DFT results

Fe1 Mn1 (space group P4/mmm, No. 123) was studied in DFT-r2SCAN, where its maximum local magnetic moment equals 3.50 μ_B, its magnetisation μ0M equals 1.15 T, its magnitude of the spin polarisation of the Fermi-level density of states equals 29 % and its lowest energy among non-FM spin configurations, referenced to FM equals -117.5 meV per magnetic atom. Si2 V1 W1 (space group Pm, No. 6) was studied in DFT-r2SCAN, where its volumetric mass density equals 8.98 g/cc, its E_compound − E_competing phases equals 56 meV/atom, its cohesive energy of the solid equals 5.87 eV per atom and its Fermi-level density of states equals 0.52 per eV per atom. Within DFT-r2SCAN, AlB2-type VB2 (space group P6/mmm, No. 191) is found to have a magnetic moment of 0.0 Bohr magnetons per atom. LiNbO3-type FeScO3 was studied in DFT-r2SCAN, where its bulk elastic modulus equals 191 GPa.